We ran r²SCAN on BrCs2I5K4 (Amm2) (shear strain of +1.8% between the [001] and [010] directions) and found that its reciprocal of the direction-averaged inverse hole effective mass is 1.278 mₑ, its elastic strain energy is 0.140 meV/atom and its shearing stress is 0.053 GPa. We ran r2SCAN+SOC on Hg2PbS6Zn3 (P1) (remark: doubtful) and found that its reciprocal of the direction-averaged inverse hole effective mass is 1.227 mₑ. We ran GGA-PBEsol on Bi2CdS4 (C2/m) (remark: doubtful) and found that its reciprocal of the direction-averaged inverse hole effective mass is 0.654 mₑ. We ran r²SCAN on sodium hexafluoroaluminate (Na3AlF6) (I4/mmm) (pressurized to 15 GPa) (remark: doubtful) and found that its reciprocal of the direction-averaged inverse hole effective mass is 4.546 mₑ. We ran WC on Ca2ZnO3 (P-3m1) and found that its reciprocal of the direction-averaged inverse hole effective mass is 0.888 mₑ. We ran rVV10 on C5H4P2O3Te2 (P-1) (remark: doubtful) and found that its reciprocal of the direction-averaged inverse hole effective mass is 1.248 mₑ. When Ge4Na2O9 (Pca21) is calculated with GGA-PBEsol, the reciprocal of the direction-averaged inverse hole effective mass is 2.836 mₑ, the G_VRH is 30.51 GPa, the isotropic Young's modulus in the Voigt–Reuss–Hill (VRH) scheme is 79.95 GPa, the ν_VRH is 0.310 and the longitudinal sound velocity vl (polycrystalline) is 5.058 km/s. When ordered Mg0.5Zn0.5S0.75Se0.25 (R3m) is calculated with mBJ, the reciprocal of the direction-averaged inverse hole effective mass is 0.822 mₑ and the median energy of optical excitations is 7.805 eV. We ran mBJ on B4N5Sc (I-4) and found that its reciprocal of the direction-averaged inverse hole effective mass is 1.797 mₑ. When Mg2CdZnO4 (P3m1) (+2.4% biaxial strain in the (0001) plane) is calculated with rSCAN, the reciprocal of the direction-averaged inverse hole effective mass is 1.078 mₑ. We ran LMBJ on AsAuO6Sr2 (C2/m) ((010) biaxial strain, ε = -1.5%) (remark: doubtful) and found that its reciprocal of the direction-averaged inverse hole effective mass is 2.985 mₑ. When B-type yttrium oxide (pressurized to 10 GPa) is calculated with GGA-PBEsol (remark: doubtful), the reciprocal of the direction-averaged inverse hole effective mass is 1.435 mₑ.